Calculated properties

formula & symmetry & case & theory & work function [eV] & experimental value \\
\hline
CuMnTeO6 & P42nm & (100) surface & DFT-r2SCAN & 7.11 & - \\
tantalum aluminum carbide (Ta$_3$AlC) & Cmcm & (130) slab & DFT-r2SCAN & 4.55 & - \\
Ti$_3$ON$_3$(310) surface & I$\bar{4}$3m & - & DFT-r2SCAN & 3.77 & - \\
D88 Ti$_5$Si$_3$(10$\bar{1}$2) surface & - & - & DFT-r2SCAN & 4.08 & Ti5Si3 (P63/mcm): work function 3.71 eV \\
MnPt$_2$Al$_4$ intermetallic & R$\bar{3}$m & (0001) slab & DFT-r2SCAN & 4.09 & - \\
titanium tin oxide (Ti$_3$SnO) & Cmcm & (130) slab & DFT-r2SCAN & 3.93 & - \\
tantalum cobalt boride (Ta$_2$CoB$_2$) & Immm & (121) slab & DFT-r2SCAN & 4.19 & - \\
FeAl & P4/mmm & (210) surface & DFT-r2SCAN & 4.30 & - \\
Mn2Co3Al & Cmmm & (131) surface & DFT-r2SCAN & 4.62 & - \\
B19 AuCd(111) surface & - & - & DFT-r2SCAN & 4.50 & - \\
NiAs-type TiAs(20$\bar{2}$1) surface & - & - & r2SCAN+rVV10 & 3.92 & - \\
Li$_2$Pd intermetallic & P6/mmm & (10$\bar{1}$0) slab & DFT-r2SCAN & 2.85 & - \\
Th$_3$B$_2$C$_3$(11$\bar{1}$) surface & P2/m & - & DFT-r2SCAN & 2.60 & - \\
nickel germanide (Ni$_5$Ge) & Cmme & (110) slab & DFT-r2SCAN & 4.90 & - \\
C49 TiSi2 & Cmcm & (111) surface & DFT-r2SCAN & 4.32 & TiSi2 (Fddd): work function 3.95 eV \\
barium gadolinium zinc germanide (BaGdZn$_2$Ge$_2$) & P6$_3$/mmc & (10$\bar{1}$2) slab & DFT-r2SCAN & 2.83 & - \\